One NH3 molecule in GeSe2 with an amorphous structure was studied in r2SCAN+rVV10 (remark: not checked against measurements; a learned potential made the glass; in some cells a lower path may be missing, or counted from a lower form of the glass, or the top is approximate, as no saddle converged, or one of the path's saddles is unconfirmed, so the barrier may be too low), where its diffusion energy barrier ΔE_diff (top of the easiest pathway through the glass, with the lowest-energy site as zero), median value for 5 cells equals 0.96 eV and its ZPVE-corrected diffusion energy barrier (top of the easiest percolation path through the glass, lowest-energy site taken as zero, median over 5 cells) equals 0.99 eV.
One triplet O2 molecule in ZrO2 with an amorphous structure (at the bottleneck of one simulation cell, centered 1.53 Å from the nearest atom of the unperturbed glass, shortest guest–host contact O···Zr 2.12 Å) was studied in rev-vdW-DF2 on r2SCAN+rVV10 geometries (remark: not checked against measurements; a learned potential made the glass; bonds of the glass change; the search can miss sites where the gas takes an electron or reacts; for the intact gas, which may also react with the glass; the gas reacts beyond the saddle; a lower path may be missing; the gas is partly an ion, which semilocal DFT favours; some of the gas's spin passes to the glass), where its migration barrier from the lowest-energy site to the highest saddle point on the most favorable path through the glass equals 3.29 eV.
Within rev-vdW-DF2 on r2SCAN+rVV10 geometries, one H2 molecule in ZnSnO3 with an amorphous structure (remark: not checked against measurements; a learned potential made the glass; for the intact gas, which may also react with the glass; in some cells one of the path's saddles is unconfirmed, so the barrier may be too low, or a lower path may be missing, or the gas reacts beyond the saddle, or the energy may include a settling of the glass, or a lower site may be missing) is found to have a diffusion energy barrier ΔE_diff (top of the easiest pathway through the glass, with the lowest-energy site as zero), median value for 3 cells of 1.40 eV.
One N2 molecule in amorphous Si44O66 (SiOₓ, x = 1.5) (at one cell's bottleneck, in a ring of 7 Si and 7 O atoms, centred 2.27 Å from the nearest atom of the undisturbed glass, closest contact N to O 2.54 Å) was studied in PBE0-D3(BJ) on r2SCAN+rVV10 geometries (remark: not checked against measurements; the glass is a bond-switching model; a lower site may be missing; the top is approximate, as no saddle converged), where its migration barrier from the lowest-energy site to the highest saddle point on the most favorable path through the glass equals 1.30 eV.